DFT results

Ru/GaSb(110) was studied in r²SCAN with HSE06 band edges (remark: this method failed a lab check: a barrier's change between two contacts on one III–V crystal; this method failed a lab check: a barrier's change between two nitrides or other such compounds on Si or Ge), where its n-type barrier height equals 0.275 eV and its p-type barrier height equals 0.263 eV. Fddd TiSi$_{2}$(111) grown on P$\bar{6}$2m TaN(10$\bar{1}$1) was studied in r²SCAN+rVV10, where its interfacial work of separation equals 2.55 J m-2, its shortest interatomic distance across the interface equals 1.80 Å and its Φ(TiSi$_{2}$) − Φ(TaN) equals 0.494 eV.